Simulation summary

At the PBEsol level, Ba substituting for Th in ThCN [C2/m, #12] (1-in-8 replacement) (remark: doubtful: the moment doesn't fit the electron count, so bands are partly filled on this k-mesh) shows a net spin magnetic moment per cell of 1.331 Bohr magnetons and a max. atomic spin moment ms of 0.145 Bohr magnetons. At the LDA level, V substituting for Mo (site 2 of 2) in W2Mo2SSe7 [Cm] (12.5% V) (remark: doubtful) shows a net spin magnetic moment per cell of 0.001 Bohr magnetons and a max. atomic spin moment ms of 0.000 Bohr magnetons. At the r2SCAN level, a neutral hydrogen interstitial defect (H(i)) in LiSi2N3 [Cmc21] (36-atom cell) shows a net spin magnetic moment per cell of 1 Bohr magnetons and a max. atomic spin moment ms of 0.058 Bohr magnetons. According to PBEsol, a neutral silicon monovacancy (V(Si)) (site 4 of 4) in GeSi2N4 [Pm] (28-atom cell) (remark: doubtful: the moment doesn't fit the electron count, so bands are partly filled on this k-mesh) has a net spin magnetic moment per cell of 2.99 Bohr magnetons and a max. atomic spin moment ms of 0.580 Bohr magnetons. At the PBEsol level, carbon substituting for nitrogen (C(N)) in magnesium germanium nitride [R-3m] (1 in 14) shows a net spin magnetic moment per cell of 1 Bohr magnetons and a max. atomic spin moment ms of 0.266 Bohr magnetons. At the r2SCAN level, arsenic substituting for selenium (As(Se)) (next to 3 Cd and 1 Zn) in CdZnSe2 [P3m1] (1 in 18) shows a net spin magnetic moment per cell of 1 Bohr magnetons and a max. atomic spin moment ms of 0.227 Bohr magnetons. According to rev-vdW-DF2, a neutral hydrogen monovacancy (V(H)) in Mg2H2O3 [P-3m1] (28-atom cell) has a net spin magnetic moment per cell of 1 Bohr magnetons and a max. atomic spin moment ms of 0.500 Bohr magnetons. According to PBE+D3(BJ), bismuth substituting for sulfur (Bi(S)) in W2SSe3 [P3m1] (1 in 4) (remark: doubtful: the moment doesn't fit the electron count, so bands are partly filled on this k-mesh) has a net spin magnetic moment per cell of 0.592 Bohr magnetons and a max. atomic spin moment ms of 0.093 Bohr magnetons. At the PBEsol level, aluminum substituting for silicon (Al(Si)) (site 2 of 2) in yttrium disilicate [P21/m] (1 in 8) (remark: doubtful) shows a net spin magnetic moment per cell of 1 Bohr magnetons. At the LDA level, a neutral phosphorus monovacancy (V(P)) in zinc-blende gallium phosphide [F-43m] (32-atom cell) (remark: doubtful) shows a net spin magnetic moment per cell of 0.000 Bohr magnetons and a max. atomic spin moment ms of 0.000 Bohr magnetons. At the RPBE+D3 level, bismuth substituting for tin (Bi(Sn)) (site 3 of 3) in Sn3SSe5 [P3m1] (1 in 12) (remark: doubtful: the moment doesn't fit the electron count, so bands are partly filled on this k-mesh) shows a net spin magnetic moment per cell of 0.556 Bohr magnetons and a max. atomic spin moment ms of 0.045 Bohr magnetons. At the LDA level, sulfur substituting for chlorine (S(Cl)) in cesium chloride [Cmmm] (under -3% of biaxial strain in the (110) plane, 25% S) shows a net spin magnetic moment per cell of 1 Bohr magnetons and a max. atomic spin moment ms of 0.512 Bohr magnetons. According to AM05, sulfur substituting for nitrogen (S(N)) (3-fold site) in magnesium silicon nitride [P3m1] (1 in 18) (remark: doubtful) has a net spin magnetic moment per cell of 0.334 Bohr magnetons and a max. atomic spin moment ms of 0.017 Bohr magnetons. At the PBEsol level, bismuth substituting for tellurium (Bi(Te)) (site 4 of 4) in Cd3HgTe4 [R3m] (1 in 16) (remark: doubtful: the moment doesn't fit the electron count, so bands are partly filled on this k-mesh) shows a net spin magnetic moment per cell of 0.557 Bohr magnetons and a max. atomic spin moment ms of 0.106 Bohr magnetons. According to PBE, nickel substituting for lithium (Ni(Li)) in lithium hydride [Fm-3m] (6.25% Ni) has a net spin magnetic moment per cell of 1 Bohr magnetons and a max. atomic spin moment ms of 0.711 Bohr magnetons. At the r2SCAN level, a neutral gallium monovacancy (V(Ga)) in GaAlN2 [Pmc21] (32-atom cell) shows a net spin magnetic moment per cell of 3 Bohr magnetons and a max. atomic spin moment ms of 0.484 Bohr magnetons. According to PBE+D3, O substituting for N (site 4 of 4) in α-Si3N4 [P31c] (1 in 16) (remark: doubtful) has a net spin magnetic moment per cell of 0.000 Bohr magnetons and a max. atomic spin moment ms of 0.000 Bohr magnetons. At the PBEsol level, a neutral Mn vacancy in a sheet of H2MnO2 (35-atom cell) (remark: not the ground state) shows a net spin magnetic moment per cell of 28 Bohr magnetons. At the LDA level, a neutral aluminum monovacancy (V(Al)) in scandium aluminate [R-3] (40-atom cell) shows a net spin magnetic moment per cell of 2.998 Bohr magnetons and a max. atomic spin moment ms of 0.306 Bohr magnetons. According to PBEsol, a neutral hafnium monovacancy (V(Hf)) in hafnium titanate [P21212] (24-atom cell) has a net spin magnetic moment per cell of 4 Bohr magnetons and a max. atomic spin moment ms of 0.541 Bohr magnetons. At the PBE level, bismuth substituting for chromium (Bi(Cr)) in BaCrO2 [P4/mmm] (1 in 8) (remark: doubtful: the moment doesn't fit the electron count, so bands are partly filled on this k-mesh) shows a net spin magnetic moment per cell of 2.706 Bohr magnetons and a max. atomic spin moment ms of 3.226 Bohr magnetons. At the PBEsol level, lead substituting for gallium (Pb(Ga)) in a sheet of InGaSeTe (1 in 9) (remark: doubtful) shows a net spin magnetic moment per cell of 0.500 Bohr magnetons and a max. atomic spin moment ms of 0.050 Bohr magnetons. According to PBEsol, a neutral gallium antisite on the phosphorus site (Ga(P)) in GaAl3As2SbP [Pm] (32-atom cell) (remark: doubtful) has a net spin magnetic moment per cell of 0.147 Bohr magnetons and a max. atomic spin moment ms of 0.023 Bohr magnetons. According to r2SCAN+rVV10, a neutral scandium monovacancy (V(Sc)) in scandium chloride [R-3] (under +1.5% of biaxial strain in the (0001) plane, 32-atom cell) has a net spin magnetic moment per cell of 3 Bohr magnetons and a max. atomic spin moment ms of 0.402 Bohr magnetons. According to r2SCAN, a neutral Al vacancy (site 3 of 3) in InGa2Al3N6 [Cm] (36-atom cell) has a net spin magnetic moment per cell of 3 Bohr magnetons and a max. atomic spin moment ms of 0.537 Bohr magnetons. According to r2SCAN, a neutral chlorine monovacancy (V(Cl)) in cobalt chloride [C2/m] (36-atom cell) (remark: doubtful) has a net spin magnetic moment per cell of 0.333 Bohr magnetons and a max. atomic spin moment ms of 2.606 Bohr magnetons. According to LDA, Si substituting for Al in CsAlO2 [I41/amd] (under -1% of biaxial strain in the (001) plane, 1 in 8) (remark: doubtful) has a net spin magnetic moment per cell of 0.193 Bohr magnetons and a max. atomic spin moment ms of 0.004 Bohr magnetons. According to LDA, a neutral iodine monovacancy (V(I)) in Ca2NI [R-3m] (28-atom cell) (remark: doubtful) has a net spin magnetic moment per cell of 0.000 Bohr magnetons and a max. atomic spin moment ms of 0.000 Bohr magnetons. At the PBEsol level, phosphorus substituting for selenium (P(Se)) (next to 3 Cd and 1 Zn) in CdZnSSe [P3m1] (1 in 8) (remark: doubtful: the moment doesn't fit the electron count, so bands are partly filled on this k-mesh) shows a net spin magnetic moment per cell of 0.556 Bohr magnetons and a max. atomic spin moment ms of 0.224 Bohr magnetons. At the r2SCAN level, phosphorus substituting for oxygen (P(O)) (next to 2 Ta) in Ba2ScTaO6 [Amm2] (16.7% P) shows a net spin magnetic moment per cell of 1 Bohr magnetons and a max. atomic spin moment ms of 0.352 Bohr magnetons. At the LDA level, iodine substituting for tellurium (I(Te)) (next to 3 Sc) in Sc2Ge2Te5 [P-3m1] (1 in 20) (remark: doubtful) shows a net spin magnetic moment per cell of 0.001 Bohr magnetons and a max. atomic spin moment ms of 0.000 Bohr magnetons. At the PBE level, gallium substituting for silicon (Ga(Si)) in Si2GeO6 [C2] (1 in 8) shows a net spin magnetic moment per cell of 1 Bohr magnetons and a max. atomic spin moment ms of 0.147 Bohr magnetons.